Calculated properties

| Compound | Symmetry | System | Method | Transverse speed of sound in a polycrystal [km/s] | Elastic Debye temperature [K] |
|---|---|---|---|---|---|
| Ge1 Se4 Sn1 | P222$_{1}$ | superlattice with 2/2 periodicity | GGA-PBEsol | 1.315 | 142.3 |